Crystal; Space group; System; Theory; Remark; Result
a-HfO2 functionalized with OH at 6.7 groups/nm²; -; "F atom (bonded to Si; accepting an H bond from O; one of 2 alike) of intact adsorbed SiF4, adsorption density 0.84 nm⁻²"; r2SCAN on r2SCAN+rVV10 geometries; one small patch, and a learned potential made the glass; "Bader effective charge of fluorine in the ground state -0.85 e; net Bader charge of the core-ionized fluorine atom, core-hole charge included -0.03 e; Bader electrons gained by the adsorbate upon core-hole creation (overestimates the charge transfer) 0.14; initial-state F 1s CLS range over like atoms (max − min) 0.05 eV"
bare α-Al2O3(0001); -; "F atom (bonded to Mo; F-Mo 1.83 Å; one of 3 alike) of intact adsorbed MoF6, coverage 0.73 per nm²"; r2SCAN on r2SCAN+rVV10 geometries; "partly dissociated, with a bond stretched by over 18%; at best metastable, as a reacted form is lower; a bond of the surface opens; less sure, as electrons probably drifted into a level that the hole pulls down"; "net Bader charge of the core-ionized fluorine atom, core-hole charge included 0.06 e; Bader electrons gained by the adsorbate upon core-hole creation (overestimates the charge transfer) 0.38"
a-SiO2 functionalized with OH at 4.1 groups/nm²; -; "F atom (in F2Si; bonded to Si; one of 2 alike) of reacted SiF2 (inserted into a surface Si-O bond), adsorption density 0.69 nm⁻²"; r2SCAN on r2SCAN+rVV10 geometries; "one small patch, and a learned potential made the glass; the surface is metastable, as it has a lower form; other products may be lower"; "Bader effective charge of fluorine in the ground state -0.83 e; net Bader charge of the core-ionized fluorine atom, core-hole charge included 0.00 e; Bader electrons gained by the adsorbate upon core-hole creation (overestimates the charge transfer) 0.54"
bare Ru(0001); -; "F atom (in F3S; bonded to S; F-S 1.69 Å) of reacted SF4 (split into F3S (on Ru) and F (on Ru)), coverage 0.99 per nm²"; r2SCAN on r2SCAN+rVV10 geometries; other products may be lower; "Bader effective charge of fluorine in the ground state -0.62 e; net Bader charge of the core-ionized fluorine atom, core-hole charge included 0.01 e; Bader electrons gained by the adsorbate upon core-hole creation (overestimates the charge transfer) 0.71"
clean (010) face of orthorhombic NiSi (Pnma, shortest axis b); -; F atom (bonded to Si of the surface) of reacted SiMe3F (split into C3H9Si (on Si) and F (on Si)), adsorption density 0.89 nm⁻²; r2SCAN on r2SCAN+rVV10 geometries; "the thin slab distorts; the surface is metastable, as it has a lower form; other products may be lower"; "Bader effective charge of fluorine in the ground state -0.88 e; net Bader charge of the core-ionized fluorine atom, core-hole charge included -0.09 e; Bader electrons gained by the adsorbate upon core-hole creation (overestimates the charge transfer) 0.35"
Mo(110)-(2×1) with 0.5 ML of O in threefold hollow sites; -; "F atom (bonded to Si; F-Si 1.57 Å; one of 2 alike) of intact adsorbed SiF4, adsorption density 0.89 nm⁻²"; r2SCAN on r2SCAN+rVV10 geometries; "partly dissociated, with a bond stretched by over 18%; at best metastable, as a reacted form is lower"; "Bader effective charge of fluorine in the ground state -0.82 e; net Bader charge of the core-ionized fluorine atom, core-hole charge included -0.01 e; Bader electrons gained by the adsorbate upon core-hole creation (overestimates the charge transfer) 0.22; initial-state F 1s CLS range over like atoms (max − min) 0.08 eV"
unpassivated silicon (100) in the p(2×2) tilted-dimer structure; -; "F atom (bonded to C; one of 2 alike) of intact adsorbed CF2, adsorption density 0.85 nm⁻²"; r2SCAN on r2SCAN+rVV10 geometries; -; "Bader effective charge of fluorine in the ground state -0.67 e; net Bader charge of the core-ionized fluorine atom, core-hole charge included 0.03 e; Bader electrons gained by the adsorbate upon core-hole creation (overestimates the charge transfer) 0.48"
IGZO; P2/m; fluorine-hydrogen pair (F(i)–H(i)), Ga and Zn ordered in rows, charge 0, atom: F with 1 Ga at 1.93 Å, 2 Zn at 1.99 to 2.04 Å and 3 O at 2.24 to 2.32 Å, part of the defect; r²SCAN; -; ground-state partial charge on fluorine from Bader analysis -0.79 e
bare TiN(100) surface; -; "F atom (in F5Mo; bonded to Mo) of the adsorbed product of the step MoF6 → MoF5* + F*, adsorption density 0.86 nm⁻²"; r2SCAN on r2SCAN+rVV10 geometries; "the program warned about the relaxation's electronic state; may be in another magnetic state; the product may have lower forms; may include a change of magnetic state"; "net Bader charge of the core-ionized fluorine atom, core-hole charge included 0.02 e; Bader electrons gained by the adsorbate upon core-hole creation (overestimates the charge transfer) 0.79"
pristine CoSi2(111) terminated by a complete Si–Co–Si triple layer; -; "F atom (bonded to Ti; F-Ti 1.77 Å) of intact adsorbed TiF4, adsorption density 0.91 nm⁻²"; r2SCAN on r2SCAN+rVV10 geometries; -; "Bader effective charge of fluorine in the ground state -0.63 e; net Bader charge of the core-ionized fluorine atom, core-hole charge included 0.02 e; Bader electrons gained by the adsorbate upon core-hole creation (overestimates the charge transfer) 0.62"